First-principles data

At the PBEsol level, Mg2Hg2S3Se (R3m) shows an Im(ñ) at 193 nm of 1.694.

According to DD-RSH-CAM, Cs₄Ge₂Cl₄IBr₃ (Amm2) (remark: doubtful) has an Im(ñ) at 193 nm of 0.785.

According to PBEsol, CuPdCo2O4 (P2/m) (remark: doubtful: two programs disagree under PBEsol) has an Im(ñ) at 193 nm of 1.894.

At the rev-vdW-DF2 level, B₂PN (Amm2) shows an Im(ñ) at 193 nm of 1.047.

According to HSE06+BSE, CaBF₅ (Pmn2₁) has an Im(ñ) at 193 nm of 0.000.

At the PBEsol level, NaLi₃ZrSe₂S₂ (Cmm2) shows an Im(ñ) at 193 nm of 1.069.

At the PBEsol level, cubic inverse perovskite Ca₃GeO (under 4 GPa) (remark: doubtful: two programs disagree under PBEsol) shows an Im(ñ) at 193 nm of 1.415.

According to PBEsol, HgMoO₄ (P2/c) has an Im(ñ) at 193 nm of 1.086 and a n∞ (orientational average) of 2.642.